In4NPAs2 in P1 | HSE06 (remark: doubtful: it includes the strain energy of another functional's geometry) | energy relative to the Pm order with 62% unlike pairs: 4.801 meV/atom
In2GaAlP2As2 in Cm | PET-OMat-S (machine-learned potential) | energy relative to the Pm order with 62% unlike pairs: 6.095 meV/atom